zero-bias MIM junction of FE Hf0.5Zr0.5O2(001) (Pca2_1) with W(110) on both sides, 8 cation planes thick, ordered alloy, bcc W strained to fit the film, single domain, polarization counted from cubic fluorite, with Ge in place of all the outermost cations at its top interface, at the bottom electrode by PBEsol on r²SCAN+rVV10 geometries (remark: the same calculation in r2SCAN+rVV10 missed its lab check; an interface reacted; includes any change in the interface's bonding) => switching-induced shift of the electron injection barrier (P away from minus toward the electrode) -0.52 eV
zero-bias MIM junction of FE Hf0.5Zr0.5O2(001) (Pca2_1) with Mo(110) on both sides, 8 cation planes thick, ordered alloy, bcc Mo strained to fit the film, abrupt single-domain model, polarization counted from cubic fluorite, with 1/2 O added for each outermost cation at its top interface, at the bottom electrode by r²SCAN+rVV10 (remark: this method missed its lab check; includes any change in the interface's bonding) => switching-induced shift of the electron injection barrier (P away from minus toward the electrode) 0.08 eV, effective screening length λ 0.006 Å
Pt(111)/w-AlN(0001)/Pt(111) capacitor in short circuit, 8 cation planes thick, fcc Pt strained to fit the film, abrupt single-domain model, with 1/3 N added for each outermost cation at its top interface, at the top electrode by PBEsol on r²SCAN+rVV10 geometries (remark: the same calculation in r2SCAN+rVV10 missed its lab check; an electrode reconstructed; includes any change in the interface's bonding) => switching-induced shift of the electron injection barrier (P away from minus toward the electrode) -0.42 eV
wurtzite-type Al0.67Sc0.33N(0001) capacitor with Ti-terminated TiN(111) electrodes at zero bias, 8 cation planes thick, ordered alloy with zigzag chains of the rarer cation, rock-salt TiN strained to fit the film, abrupt single-domain model, with Nb in place of the metal of the electrode's first plane at its top interface, at the top electrode by LDA on r²SCAN+rVV10 geometries (remark: the same calculation in r2SCAN+rVV10 missed its lab check; the electrode is strained by up to 5.6%; includes any change in the interface's bonding) => switching-induced shift of the electron injection barrier (P away from minus toward the electrode) -0.83 eV